DFT results

[CCSD(T)//ωB97X-D3(BJ)] oxo-transfer reaction MoO₂Cl₂ + CO → MoOCl₂ + CO₂ in the gas phase (remark: the same calculation in ωB97M-V missed its lab check on activation energies; its basis overbinds saddles with such heavy atoms, so the barrier is probably too low): ΔH‡(298 K) relative to separated reactants on the triplet surface = 284.0 kJ/mol
[HSE06 on r2SCAN+rVV10 geometries] Ca-doped orthorhombic Pbcn HfO₂ with 3.12% of cation sites doped and charge-compensating O vacancies on 1.56% of O sites, clamped to the polar phase's (001) plane at -2% biaxial strain, in its own lowest orientation, one quasi-random Hf31CaO63 cell (remark: not checked against measurements): shift of the highest occupied level from its position in the polar Pca2_1 film, using anion alignment = -0.29 eV, conduction band minimum relative to that of the polar Pca21 film (aligned at the anions) = -0.23 eV
[r2SCAN+rVV10] (100) silicon with a 2×1 dimer reconstruction and every dimer atom singly H-terminated, etch step (*Si)2(*SiH)SiBr + HF(g) → (*Si)2SiBrF + *SiH2 (HF breaking the Si-Si dimer bond), 1.18 nm² cell (remark: its k-points omit Γ, so the gap may be too wide): slab valence band maximum (VBM) including surface states, relative to vacuum, before reaction = -5.45 eV, pre-reaction lowest unoccupied energy level of the slab with respect to vacuum = -3.78 eV
[r2SCAN meta-GGA] a-Ga-Zn-O (Ga:Zn = 1:5) containing an Cl_i defect, at a site where it rests at charge -1 as a chloride ion, with Cl bonded to Zn at 2.33 Å, Zn at 2.46 Å, Zn at 2.58 Å, Fermi level at the conduction band minimum, against ½Cl2 (remark: a learned potential made the glass; not checked against measurements; one site in one model; includes a lasting rearrangement of the glass): E^f (q = -1) = -1.32 eV
[HSE06-D3(BJ)//r2SCAN+rVV10] a-InGaZnO₄ surface, OH coverage 6.9 nm⁻², etch step *Ga + *OH + HF(g) + H2O(g) → *Ga-F + H2O(g) + H2O(g) (HF turning OH into H2O, with H2O as the proton's relay, with its F going to Ga), 1.16 nm² cell (remark: not checked against measurements; no saddle was found; one patch of a glass that a learned potential made; the barrier from the intact adsorbed state is unknown; the surface is metastable, as it has a lower form): overall activation energy with desorption included, taken as the largest climb from any state to a later one = 1.21 eV
[DFT (PBEsol)] anatase TiO2 with 1 Er for Ti and 1 F for O in 8 formula units, lowest arrangement found, stress-free, space group Cm (remark: not checked against measurements; 4f levels left out): calculated band gap = 2.11 eV
[PBE0-D3(BJ) on r2SCAN+rVV10 geometries] organosilicate glass (SiCOH) with CH3/Si = 1 (Si₂₂C₂₂O₃₃H₆₆ model), one CO molecule, at one cell's lowest site, centred 1 Å from the nearest atom of the undisturbed glass, closest contact O to H 2.65 Å (remark: not checked against measurements; the glass is a bond-switching model): solution energy (relative to the free gas, negative if bound) = -0.26 eV
[scalar-relativistic MP2] isolated neutral Mg–Zr atom pair, lowest electronic state found, head-on collision, by centre-of-mass energy (remark: not checked against measurements; less sure, as one determinant describes the pair poorly): turning-point distance for a collision energy of 1 eV = 2.374 Å